First-principles data

Task: estimate the DD-r²SCAN + one-dimensional multiphonon theory with HSE06 coupling result for a Cd vacancy defect in CdTe (cadmium telluride) (net spin 1 μB at charge -1 and 0 μB at charge -2) (remark: one charge is never the lowest (negative U); from an extrapolated curve; such values missed their lab check badly, and real capture can be far faster).
Answer: σ_p(T = 300 K) for direct multiphonon capture of a hole at a defect of charge -2 9.3e-15 cm²

Q: What does transition-state theory with Eckart tunneling on ωB97M-V//ωB97X-D3(BJ) give for the reaction of Ti(NH2)Cl3 with NH3 to form Ti(NH2)2Cl2 and HCl in the gas phase (remark: this method missed its lab check on rates)?
A: The decadic logarithm of the fraction of reactive collisions in the infinite-pressure limit at 100 °C is -13.6, the decadic logarithm of the fraction of reactive collisions in the infinite-pressure limit at 200 °C is -11.8, the decadic logarithm of the fraction of reactive collisions in the infinite-pressure limit at 300 °C is -10.6 and the decadic logarithm of the fraction of reactive collisions in the infinite-pressure limit at 400 °C is -9.7.

Q: What does PW6B95-D3(BJ)//ωB97X-D3(BJ) give for the gas-phase abstraction Co(EtCp)2 + CH3 → Co(cyclo[C(CH2CH2)CHCHCHCH])(EtCp) + CH4 (remark: the same calculation in ωB97M-V missed its lab check on transition metals' reaction enthalpies; a species has a lower, rearranged form)?
A: The reaction enthalpy ΔH_r (298 K) is -20.3 kJ mol⁻¹.

Task: estimate the transition-state theory on RPBE//r²SCAN+rVV10 result for the etch step (*O)SiF2(CH3) + HF(g) → *OH + SiF3(CH3)(g) (HF breaking the last Si-O back bond) on α-cristobalite SiO2(101) with 4.9 single silanols per nm² (1.63 nm² cell) (remark: r2SCAN+rVV10 missed its lab check on barriers).
Answer: decadic logarithm of the barrier-crossing frequency per vacant site in s⁻¹ from the gas at 1 Torr and 25 °C -14.8, decadic logarithm of the barrier-crossing frequency per vacant site in s⁻¹ from the gas at 1 Torr and 250 °C -7.6, decadic logarithm of the barrier-crossing frequency per vacant site in s⁻¹ from the gas at 1 Torr and 600 °C -3.7, log₁₀ of the surface reaction rate constant k (s⁻¹) from the adsorbed state at 25 °C -8.9 and log₁₀ of the surface reaction rate constant k (s⁻¹) from the adsorbed state at 250 °C 0.0

Task: estimate the ωB97M-V/C-PCM//B3LYP-D4 with no outer waters and a literature proton hydration energy result for the aqueous equilibrium [Pt(HSO4)(H2O)3]⁺ ⇌ [Pt(SO4)(H2O)3] + H⁺ (ligand, in any protonation state: sulfate) (remark: the same calculation in ωB97M-V/SMD missed its lab check).
Answer: pK_a at 25 °C -8.9

Q: What does r²SCAN ΔSCF on r²SCAN+rVV10 geometries give for an F atom (bonded to Ti of the surface; one of 3 alike) of reacted SF4 (split into FS (on Ti) and 3 × F (on Ti)) on clean (100) surface of TiN (coverage 0.86 per nm²) (remark: its lab check passed, but had no case like this; other products may be lower)?
A: The E_B(F 1s) (E_F = 0, calibrated to one experimental line) is 683.88 eV.

Q: What does harmonic transition-state theory on RPBE//rev-vdW-DF2 give for the reaction of adsorbed Rh(hfac) with adsorbed O to give adsorbed Rh(CF3C(O)CC(CF3)O) and adsorbed OH on Rh(100) (hfac: hexafluoroacetylacetonate) (remark: a bond is so stretched that an adsorbate may be little more than its pieces; a ligand is bound by another atom than usual; the barrier may be too low, as DFT didn't follow the whole path)?
A: The log10(k_rev/s⁻¹) at 300 °C, per site at unit coverages is 0.7.

Task: estimate the r²SCAN+rVV10//rev-vdW-DF2 result for adsorbed Ti(CH3)Cl3 on the silicon-terminated (111) surface of C54-phase TiSi2 already bearing 10.3 chlorine adatoms per square nanometer (1.36 nm² cell) (remark: the same calculation in rev-vdW-DF2 missed its lab check on clean surfaces; the surface itself rearranges; the layer rearranges into a lower form than its reference; it may split as it lands; an adsorbed state may be short-lived; the layer has a lower arrangement that the search missed; may include a further rebuilding of the surface; it binds differently on the clean surface).
Answer: adsorption energy difference from the bare surface (positive if weaker) 0.64 eV